First-principles data

Co Σ3(110) twist GB with B_i (site 1) + S_i (site 2) | PET-OMATPES (a learned potential) | grain boundary segregation energy per defect -1.22 eV | specific grain-boundary energy -0.389 J m-2 | excess volume per unit grain boundary area 0.627 angstrom
(101̄5) ruthenium grain boundary with the atom at the spacious site removed | r2SCAN (CP2K, on a learned potential's structure) | specific grain boundary resistance 0.7674 fΩ m²
C-doped W Σ3(112) grain boundary (interstitial site 1, 2-fold supercell) | r²SCAN | grain boundary segregation energy per defect -1.82 eV | specific grain-boundary energy -0.342 J m-2 | excess volume per unit grain boundary area 0.299 angstrom | specific grain boundary resistance 1.065 fΩ m²
As for Ge in plane 1 (site 4, with 2 Ti, 1 Ge and 2 Si as neighbours) at a contact of amorphous Ti0.33(Si,Ge)0.67 on Si0.5Ge0.5, sample 4 | r2SCAN (VASP, relaxed) | dopant segregation energy referenced to the bulk -0.956 eV | ΔΦ_Bn -0.154 eV | dopant-induced volume change -0.0519 Å^3